DFT results

[GGA-PBE] KAg₃Br₄ (Pm3̄m, cubic) (remark: doubtful: the cell and its end members may not have kept one structure): mixing energy relative to AgBr and KBr in the Fm3̄m structure = 63.08 meV/atom